Formula	Case	Theory	Remark	Result
Σ9 (114)[1-10] symmetric tilt grain boundary in bcc W	stretched perpendicular to the GB plane at 0 K, in-plane lattice parameters fixed, bicrystal of 34 sites, 4.5 Å minimum width, GBs 13 Å apart, energy cutoff of 450 eV, strain measured from the undoped bicrystal length, tension taken as positive	RPBE	not fully relaxed	σn at ε = 14.25% 21.0 GPa; σn at ε = 15% 21.0 GPa
a perfect crystal of bcc Mo	pulled normal to (111) at 0 K with the lateral lattice held and no shear, in its smallest cell, which allows no slip, tension positive	DFT-PBEsol	-	σn at ε = 0% -0.2 GPa; σn at ε = 3% 11.2 GPa; σn at ε = 6% 20.1 GPa; σn at ε = 9% 26.4 GPa; σn at ε = 12% 31.7 GPa; σn at ε = 15% 36.0 GPa
perfect crystal of fcc Ir	uniaxial tensile strain perpendicular to (113) at 0 K, no Poisson contraction or shear, minimal cell precluding slip, positive in tension	DFT (r2SCAN)	-	σn at ε = 18% 51.9 GPa; σn at ε = 18.75% 51.9 GPa; σn at ε = 19.5% 51.8 GPa; σn at ε = 21% 51.6 GPa; σn at ε = 24% 50.6 GPa; σn at ε = 27% 49.0 GPa
perfect crystal of fcc Cu	uniaxial tensile strain perpendicular to (113) at 0 K, no Poisson contraction or shear, minimal cell precluding slip, positive in tension	DFT (r2SCAN)	-	σn at ε = 30% 23.0 GPa; σn at ε = 33% 22.9 GPa; σn at ε = 36% 22.7 GPa